Computed values

* amorphous HfO<sub>2</sub> surface with F at an areal density of 6.7 atoms/nm², C atom (bonded to 2 H, C and Zn) of intact adsorbed ZnEt2, coverage 0.84 per nm²: HSE06 ΔSCF on r²SCAN+rVV10 geometries (remark: its lab check passed, but had no case like this; one small patch, and a learned potential made the glass; the surface is metastable, as it has a lower form; a bond of the surface opens) C 1s core ionization energy (relative to the vacuum level of the surface with no adsorbate, calibrated using one experimental peak) 289.21 eV